Computed values

Calculations on Fe2P-type Mn2P [P-62m] with r2SCAN (remark: the magnetic order is undecided) yield a net moment of 1.37 μB/atom.
Calculations on hexagonal SrIn2As2 [P6_3/mmc] with r2SCAN+rVV10 yield a calculated least direct gap of 0.10 eV.
With r2SCAN with the coupling to phonons, we obtain for tetragonal SrCu4P3 [P4/mmm] a Sommerfeld coefficient γ in r2SCAN, with any correction for spin-orbit coupling of 6.67 mJ/(mol K²).
Calculations on Sc2Rh5P2 [P4/mmm] with r2SCAN+rVV10 yield a width of the hyperbolic range of photon energy of 0.00 eV, a chroma C* of 6, a lightness L* of 80, a redness a* of 6, a yellowness b* of 1 and a least plasma energy over polarisations of 3.40 eV.